Computed values

crystal & system & method & remark & ΔE_a,app (covered − clean), with gas-phase reference states [eV] \\
\hline
reaction Ru(PhEt)(chd)* → Ru(cyclo[C(CHCH3)CHCHCHCHCH])(chd)* + H* on Ru(0001) precovered with 7.5 NH per nm² & 1.59 nm² cell, PhEt: ethylbenzene, chd: 1,3-cyclohexadiene & rev-vdW-DF2 & this method missed its lab check on clean surfaces' barriers; it binds differently on the clean surface & 1.21 \\
surface reaction HF_ad → F_ad + H_ad on Mo(110) in the presence of 11.6 preadsorbed C per nm² & lateral cell area: 1.12 nm² & r2SCAN+rVV10//rev-vdW-DF2 & the same calculation in rev-vdW-DF2 missed its lab check on clean surfaces' barriers; the layer has a lower arrangement that the search missed; the surface itself rearranges; counts from the reactant's rearranged layer; the search may have missed a lower arrangement of the layer; may include a further rebuilding of the surface & 0.11 \\